Calculated properties

initially bare cubic TaN(100), then modified (added O: 2.6 per nm²), recoil ejection of O from the surface, kick along the outward normal to the O atom, which has 1 O-Ta bond to the surface and is outermost, 0.77 nm² cell at 0 K, one trajectory after a recoil of 9.244 eV | r²SCAN molecular dynamics | kinetic energy of O along the surface normal at t = 5.46 fs 6.04 eV | kinetic energy of O along the surface normal at t = 12.84 fs 2.97 eV | kinetic energy of O along the surface normal at t = 23.18 fs 1.59 eV | kinetic energy of O along the surface normal at t = 34.46 fs 1.03 eV | kinetic energy of O along the surface normal at t = 50.81 fs 0.72 eV